First-principles data

Zr₆AgIn (Pm3̄) was studied in SCAN+rVV10, where its energy of formation equals -0.23 eV/atom.